First-principles data

We ran r²SCAN on an O atom (bonded to 1 Ga and 3 Zn; 2.91 Å from the defect) at interstitial H (charge -1; as a hydroxyl; nearest metals Zn at 2.2 Å, Ga at 2.2 Å, Ga at 2.6 Å, Zn at 2.8 Å and In at 3.1 Å) in amorphous InGaZnO4 (remark: not checked against measurements; a learned potential made the glass; metals trap two of the electrons, and in HSE06 such forms are almost never as stable as charge +1; includes a lasting rearrangement of the glass; without the cell's charged background, about 0.2 eV higher per unit of positive charge; with the core hole its sign may differ) and found that its initial-state oxygen 1s core-electron binding energy minus its mean value in the film without defects is 0.32 eV and its initial-state ΔBE(O 1s) vs. the same atom without the defect is 0.06 eV. We ran r²SCAN on an O atom (bonded to 3 Ga; 3.26 Å from the defect) at an O vacancy holding one H (charge -1; as H on metal; the missing O was bonded to 3 Ga; nearest metals Ga at 1.6 Å, Ga at 1.8 Å, Ga at 2.1 Å, Ga at 3.4 Å and Ga at 3.4 Å) in amorphous gallium zinc oxide with an atomic Ga:Zn ratio of 5:1 (remark: not checked against measurements; a learned potential made the glass; metals trap two of the electrons, and in HSE06 such forms are almost never as stable as charge +1; without the cell's charged background, about 0.2 eV higher per unit of positive charge; with the core hole its sign may differ) and found that its initial-state oxygen 1s core-electron binding energy minus its mean value in the film without defects is 0.63 eV and its initial-state ΔBE(O 1s) vs. the same atom without the defect is -0.04 eV. When an O atom (bonded to 4 In; 2.56 Å from the defect) at interstitial H (charge -1; as a hydroxyl; nearest metals Zn at 2.5 Å, In at 2.7 Å, In at 2.7 Å, In at 2.9 Å and Ga at 3.1 Å) in amorphous In-Ga-Zn oxide (In:Ga:Zn = 4:2:3) is calculated with r²SCAN (remark: not checked against measurements; a learned potential made the glass; it may ionize in a larger cell; metals trap two of the electrons, and in HSE06 such forms are almost never as stable as charge +1; without the cell's charged background, about 0.2 eV higher per unit of positive charge; with the core hole its sign may differ), the initial-state oxygen 1s core-electron binding energy minus its mean value in the film without defects is -0.26 eV and the initial-state ΔBE(O 1s) vs. the same atom without the defect is -0.26 eV. We ran r²SCAN on an O atom (bonded to 2 In and 1 Ga; 2.93 Å from the defect) at an O vacancy holding two H (charge 0; as two H on metals; the missing O was bonded to 1 In and 2 Ga; nearest metals Ga at 1.9 Å, Ga at 2.0 Å, In at 2.2 Å, In at 3.5 Å and Ga at 3.7 Å) in amorphous In-Ga oxide (In:Ga = 1:1) (remark: not checked against measurements; a learned potential made the glass; with the core hole its sign may differ) and found that its initial-state oxygen 1s core-electron binding energy minus its mean value in the film without defects is 0.06 eV and its initial-state ΔBE(O 1s) vs. the same atom without the defect is 0.02 eV.